{"compound": "Bi on amorphous ZrO2", "method": "r2SCAN", "remark": "a learned potential made the glass; this method failed a lab check: effective work function on HfO₂", "WF_eff [eV]": 4.35}
{"compound": "Cu3Al–a-Al2O3 interface", "method": "r2SCAN", "remark": "a learned potential made the glass; this method failed a lab check: effective work function on HfO₂", "WF_eff [eV]": 4.13}
{"compound": "BaZr on amorphous Al2O3", "method": "r2SCAN", "remark": "a learned potential made the glass; this method failed a lab check: effective work function on HfO₂", "WF_eff [eV]": 3.25}
{"compound": "MgMo–a-HfSiO4 interface", "method": "r2SCAN", "remark": "a learned potential made the glass; this method failed a lab check: effective work function on HfO₂", "WF_eff [eV]": 3.74}